Computed values

| crystal | symmetry | case | measured | method | remark | result |
|---|---|---|---|---|---|---|
| β-tridymite silica | P6_3/mmc | applied [1-100]–[0001] shear of +3.6% | - | HSE06 hybrid DFT | doubtful | hole mass (harmonic mean over directions) 1.410 m_e |
| monoclinic Al3Co2Fe7 | C2/m | - | - | EAM (force field) | - | lowest optical phonon at the zone centre (negative if imaginary) 104.9 cm⁻¹ |
| tetragonal IrBaK2O4 | I-4m2 | (001) plane strained biaxially by +2% | - | HSE06 hybrid DFT | - | largest spin moment on one atom 1.737 μB; energy relative to the unstrained cell 6.845 meV/atom; mean in-plane stress, positive in tension 3.278 GPa |
| orthorhombic PbSrCu2Lu2S6 | Amm2 | lattice fixed to that of Lu2Cu2SrPbSe6 | - | MS-PBEl | - | calculated band gap 1.72 eV |
| trigonal Sn5Ge10Pb | P3m1 | (0001) plane strained biaxially by +1% | - | GGA-PBEsol | - | volume 27.9 Å³ per atom |
| tetragonal Ga8RuU2 | P4/mmm | uniaxial strain ∥ [001]: +1.6% | - | GGA-PBEsol | not the ground state | density of states within about 0.4 eV of the Fermi level 1.177 states/eV per atom; spin polarisation near the Fermi level 35.87 %; energy relative to the unstrained cell 1.691 meV/atom; uniaxial stress, positive in tension 1.998 GPa |
| orthorhombic V2Pb3SrO8 | Amm2 | - | - | HSE06 hybrid DFT | - | largest spin moment on one atom 0.960 μB |
| tetragonal CaK2Cl4 | I4/mmm | - | - | TPSS | - | mean electron mass 0.48 electron masses |
| tetragonal PtCr2WC | P4/mmm | (001) plane strained biaxially by +0.5% | - | r2SCAN meta-GGA | - | calculated band gap 0.00 eV |
| rhombohedral Pt (platinum) | R-3m | (0001) plane strained biaxially by +2% | - | r2SCAN meta-GGA | - | strain normal to the (0001) plane -2.616 % |
| orthorhombic AgTa2 | Fmmm | - | - | PET-OMAD-S (machine-learned potential) | - | lowest optical phonon at the zone centre (negative if imaginary) 62.15 cm⁻¹ |
| tetragonal Rh3MnHf4 | P4/mmm | uniaxial ε_[110] = +2.4%, ε⊥ = 0 | - | HSE06 hybrid DFT | doubtful | energy relative to the unstrained cell 8.066 meV/atom |
| rhombohedral W2CrTaC3 | R3m | at p = 3 GPa | - | r2SCAN meta-GGA | - | density of states within about 0.2 eV of the Fermi level 0.513 states/eV per atom |
| SrPd2GeP | I4mm | - | - | TPSS | - | density of states within about 0.2 eV of the Fermi level 0.449 states/eV per atom |
| hexagonal delafossite CuYO2 | - | (0001) biaxial strain, ε∥ = -4.5%, ε⊥ = 0 | unstrained CuYO2 (phase not stated): optical gap 3.5 eV | HSE06 hybrid DFT | - | calculated band gap 3.99 eV |
| TaRuCo2 | I4/mmm | - | - | GGA-PBEsol | - | density of states within about 0.2 eV of the Fermi level 0.823 states/eV per atom; mean Fermi velocity 2.996 10⁵ m/s |
| InSb | Cmcm | +2% biaxial strain in the (100) plane | - | DFT-LDA | - | density of states within about 0.4 eV of the Fermi level 0.403 states/eV per atom; mean in-plane stress, positive in tension 2.010 GPa |
| tetragonal Au3Zr5 | P4/mmm | - | - | rev-vdW-DF2 | - | density of states within about 0.2 eV of the Fermi level 0.772 states/eV per atom |
| cubic RuNbLiSi | F-43m | - | - | r2SCAN meta-GGA | - | energy of formation -0.57 eV per atom |
| cubic Fe15Pt | Pm-3m | - | - | MEAM (force field) | - | volume 11.9 Å³ per atom |
| rhombohedral Mg5SSeTe3 | R3m | uniaxial strain ∥ [1-100]: -1.2% | - | GGA-PBEsol | - | volume 29.4 Å³ per atom |
| tetragonal Co2FeGe | P4/mmm | (001) plane strained biaxially by -1.6% | unstrained Co2FeGe (Heusler, Fm-3m): saturation moment per atom 1.48 μB | r2SCAN meta-GGA | - | net moment 1.44 μB per atom |
| monoclinic Mg2CaSrNa2Si2N6 | C2 | - | - | MACE-MPA-0+D3(BJ) (machine-learned potential) | - | bulk modulus 111 GPa |
| Te2Se | R3m | +1.2% biaxial strain in the (0001) plane | - | M05-2X | - | calculated smallest direct gap 2.674 eV |
| tetragonal CoScC | P4_2/mmc | nonmagnetic calculation | - | WC | - | calculated band gap 0.00 eV |
| LaAgC | P4/nmm | - | - | GGA-PBEsol | - | energy of formation 0.50 eV per atom |
| hexagonal ScZrC4 | P6/mmm | - | - | GGA-PBEsol | - | density of states within about 0.2 eV of the Fermi level 0.289 states/eV per atom; shear modulus (Hill average) 84.73 GPa; Young's modulus (Hill average) 229.8 GPa; elastic constant C11 372.7 GPa; elastic constant C12 267.9 GPa; elastic constant C13 208.6 GPa |
| trigonal Bi4In2CuAu | P3m1 | (0001) plane strained biaxially by +0.5% | - | r2SCAN meta-GGA | - | calculated band gap 0.00 eV |
| Pb4MgS2Se3 | R-3m | - | - | PET-OMat-S (machine-learned potential) | - | shear modulus (Hill average) 23.96 GPa; Young's modulus (Hill average) 62.00 GPa; elastic constant C11 75.12 GPa; elastic constant C12 31.39 GPa; elastic constant C13 40.18 GPa; elastic constant C33 78.11 GPa |
| Cu7Pb | I4/mmm | - | - | r2SCAN meta-GGA | - | volume 13.2 Å³ per atom |
| rhombohedral SnGa6Pd8Ge | R3 | (0001) plane strained biaxially by +0.5% | - | r2SCAN meta-GGA | - | volume 15.4 Å³ per atom |
| orthorhombic Cd2Ni3Ir3 | Pmmm | - | - | GGA-PBEsol | without LO-TO splitting | top optical phonon 235 cm⁻¹ |